First-principles data

According to HSE06, gallium on the hafnium site near the interface of a-HfO$_{2}$ on a-InGa$_{3}$Zn$_{2}$O$_{8}$ (a-HfO$_{2}$ side, 1.9 Å from interface 1, site with 6 O nearest neighbors) (remark: one site in one model; involves a charge at which the stack's own anions bond to each other; not converged with the cell's size; this method missed its lab check) has a thermodynamic charge-state transition energy (+1/-1) measured from the valence band top of amorphous InGa$_{3}$Zn$_{2}$O$_{8}$ of 1.86 eV, a conduction band minimum of amorphous InGa$_{3}$Zn$_{2}$O$_{8}$ minus the (+1/-1) charge transition level of 1.00 eV, a thermodynamic charge-state transition energy (+1/-1) measured from the valence band top of amorphous HfO$_{2}$ of 1.31 eV and a conduction band minimum of amorphous HfO$_{2}$ minus the (+1/-1) charge transition level of 4.24 eV.
At the HSE06 level, Be on Al's site in alpha-Al2O3 [R-3c] (charge +2, spin 3/2, about C3 symmetry, nucleus: Be with 3 O at 1.58 Å, part of the defect, 2.84 Å from the atom with the most spin) shows an isotropic part of the beryllium-9 hyperfine coupling tensor of 0.25 MHz, a ⁹Be dipolar HFC constant A$_{dip}$ (A∥ = A$_{iso}$ + 2A_dip) of -0.18 MHz, a ⁹Be quadrupole coupling constant of 2.18 MHz, an asymmetry parameter η of 0.00, a spin density integrated over the atom's Voronoi cell of -0.005 electrons and a site-projected net spin of s character (PAW sphere) of -0.001 electrons.
At the RPBE//rev-vdW-DF2 level, the surface step CH$_{3}$OH* → CH$_{3}$* + OH* on Ru (10$\bar{1}$5) precovered by 1.8 C6H5C2H5 per nm² (1.69 nm² cell, PhEt: ethylbenzene) (remark: only an estimate, as no saddle converged) shows a reverse barrier height, E$_{b}$,rev, from products at infinite separation on the surface of 2.56 eV and a saddle-point energy with respect to the gaseous reactant of 1.50 eV.
At the rev-vdW-DF2 level, O$_{2}$* on CO-precovered Rh(111), 9.9 CO nm⁻² (in-plane cell area 1.01 nm²) shows a Bader charge on the adsorbate (net) of -0.64 e, a ΔΦ$_{ads}$ of -0.04 eV and a highest harmonic vibrational frequency of the adsorbate of 763 cm^-1.
According to r²SCAN+rVV10 on r²SCAN geometries, the recoil ejection of NH3 from the surface of aminated monoclinic HfO2(001), with 3.8 bridging NH2 and 3.8 bridging OH per nm², then modified (added HF: 5.7 per nm²) (1.06 nm² cell at 0 K, NH$_{3}$ (no covalent bonds to the surface, N 0.73 Å under the highest atom) kicked as a whole along the outward normal) (remark: not checked against measurements) has an energy to remove a neutral NH$_{3}$ fragment to infinity without any relaxation of 0.80 eV.
At the ωB97X-D3(BJ) level, the homogeneous gas reaction in which Pt(CH$_{3}$)$_{2}$ oxidatively adds H$_{2}$S to afford PtH(CH$_{3}$)$_{2}$(SH) shows an entropy change from separated reactants to the transition state on the singlet potential energy surface at 298 K and 1 bar of -145.6 J/(mol K) and a zero-point energy correction to the activation enthalpy from separated reactants (singlet pathway) of 4.5 kJ/mol.
At the TASK on r²SCAN+rVV10 geometries level, a shorted capacitor of polar (Pca21) Hf0.5Zr0.5O2 (001) between RuAl(110) electrodes (8 cation planes thick, ordered alloy, CsCl-type RuAl strained to fit the film, abrupt single-domain model, polarization counted from cubic fluorite, with 1/2 F added for each outermost cation at its top interface, polarized away from the top interface) (remark: not checked against measurements) shows an out-of-plane electric field E$_{z}$ inside the film (negative if antiparallel to P) of 1.6 MV/cm.
According to r²SCAN, an O atom (bonded to 1 In and 2 Ga; 2.98 Å from the defect) at an O vacancy (charge 0; the missing O was bonded to 2 In and 1 Ga; nearest metals In at 1.6 Å, Ga at 1.8 Å, In at 2.7 Å, Ga at 3.0 Å and Ga at 3.3 Å) in In-Ga-O in the amorphous phase (In:Ga at. ratio 1:2) (remark: not checked against measurements; a learned potential made the glass; with the core hole its sign may differ) has a ΔE$_{B}$(O 1s, initial state) with respect to the pristine-film O average of -0.12 eV and a defect-induced initial-state shift in the O 1s binding energy of the same atom of 0.03 eV.
According to PBEsol, interstitial oxygen at the asymmetric 35.4° Σ27 grain boundary (1 $\bar{4}$ 1)/($\bar{1}$1 $\bar{4}$ 5) in face-centred cubic iridium (MLIP stability rank 88/123 (rank 1 most stable), solute coverage 1.06 atoms/nm²) (remark: not checked against measurements) has a segregation energy, E$_{seg}$ = E(segregated) − E(most stable site in bulk Ir) of -0.26 eV.
At the r²SCAN level, the (Si$_\text{In}$–Mg$_\text{In}$) defect complex in ZB indium phosphide (charge 0, Cs symmetry, local vibrational mode: the 4th highest of 12 found about its light atoms) (remark: further local modes may be missing) shows a mode frequency (harmonic) of 368 cm^-1 and an ω$_{harm}$ (²⁶Mg substituted for ²⁴Mg at the defect Mg) of 362 cm^-1.
At the r²SCAN+rVV10 with HSE06 band edges level, Pb$_\text{Mo}$ in 2H-molybdenum diselenide [#194] (remark: spin-orbit coupling matters here, and is left out) shows an E(−/0) - E$_{VBM}$ of 0.55 eV, an E$_{CBM}$ - E(−/0) of 0.84 eV, an E(2−/−) - E$_{VBM}$ of 0.98 eV and an E$_{CBM}$ - E(2−/−) of 0.42 eV.
According to r²SCAN ΔSCF on r²SCAN+rVV10 geometries, a C atom (in C2H6N; bonded to 3 H and N; C-N 1.45 Å) of the adsorbed product of the step Hf(NMe2)3* → Hf(NMe2)2* + NMe2* (earlier: Hf(NMe2)4 dissociates at its bond to NMe2) on bare TiN(100) surface (adsorbed at a surface density of 0.86 × 10¹⁴ per cm²) (remark: not checked against measurements; the program warned about the relaxation's electronic state; the product may have lower forms) has an initial-state part of the C 1s shift (relative to C bonded to 3 H and N in gaseous Hf(NMe2)4, a mean over 8 such atoms, after adding the adsorbate-free surface's work function) of -0.80 eV.